Simulation summary

r2SCAN with HSE06 band edges gives a zirconium-for-yttrium substitution in Hf3 O12 Y4 (P-1, No. 2) (site 2i at 0.11 0.13 0.4) (remark: further charges may be stable) a zero-phonon energy for hole capture at a centre of charge 0 of 5.23 eV, a structural relaxation energy after a defect of charge 0 captures a hole of 1.06 eV, a mean phonon energy Eph for capture of a hole by the 0 charge state of 65 meV, a S (Huang–Rhys, lower bound) for h⁺ capture at q = 0 of 16.4, a classical energy barrier for hole capture by multiphonon emission at charge 0 of 4.10 eV and an emission maximum assuming radiative hole capture by a center of charge 0 of 4.17 eV.
DFT (r2SCAN) gives the (111) surface of α′-FeCo (top layer a half-occupied layer of Fe, then Co) a work function Φ of 4.09 eV.
r2SCAN+rVV10 with HSE06 band edges predicts that interstitial H in Rb2GeS3 (C2/m) (in the growth that favours it most) has a defect formation energy at mid-gap of 1.30 eV.
DFT (r2SCAN) predicts that the (011) surface of weberite-type Gd3NbO7 (Cmcm, No. 63) (top layer O, then 2 O) has a surface energy σ of 0.84 J/m^2.
DD-RSH-CAM predicts that a missing antimony atom in half-Heusler TaRuSb has a (+1/0) defect level above the top of the valence band of 0.64 eV, a donor ionization energy (+1/0) of 0.46 eV, an acceptor ionization energy (0/-1) of 0.77 eV, a (0/-1) defect level below the bottom of the conduction band of 0.34 eV, a (-1/-2) defect level above the top of the valence band of 0.89 eV and a (-1/-2) defect level below the bottom of the conduction band of 0.22 eV.
DFT (r2SCAN) gives the (210) surface of CsBiNb2O7 (Pmc21) (ending in half a plane of O over NbO2, from the bulk band edges) a CBM depth below vacuum of 4.33 eV.
r2SCAN+rVV10 gives the (131) surface of As1 La6 S2 Te3 (C2/m, No. 12) (top layer 3 La, then AsTe3S2) a work function Φ of 2.64 eV.
hybrid DFT (HSE06) predicts that a missing cadmium atom in Cd1 Se2 Zn1 (Cm, No. 8) (site 2a at 0 0 0) (remark: further charges may be stable) has a (+2/0) defect level above the top of the valence band of 0.35 eV, a (+2/0) defect level below the bottom of the conduction band of 1.49 eV, an acceptor ionization energy (0/-1) of 0.57 eV, a (0/-1) defect level below the bottom of the conduction band of 1.28 eV, a (-1/-2) defect level above the top of the valence band of 0.68 eV and a (-1/-2) defect level below the bottom of the conduction band of 1.17 eV.
hybrid DFT (HSE06) gives the (0001) surface of chromium(III) sulphate (R-3, No. 148) (top layer Cr, then 3 O, from the bulk band edges) a CBM depth below vacuum of 4.29 eV.
DFT (r2SCAN) gives Ga2 Ge1 O4 (Ama2, No. 40) an enthalpy of formation of -1.76 eV atom⁻¹.
PBE0 predicts that an aluminum-for-silicon substitution next to a magnesium-for-silicon substitution in α-quartz silicon dioxide (remark: the host may rearrange around Mg_Si(0)) has an Eb (Al_Si⁻¹ + Mg_Si⁰ ⇌ (Al_Si–Mg_Si)⁻¹, positive = bound) of 0.93 eV.
r2SCAN+rVV10 with HSE06 band edges predicts that a missing tellurium atom in Ag2 Ga2 Se3 Te1 (C2, No. 5) (in the growth that favours it most) has a defect formation energy at mid-gap of 2.17 eV.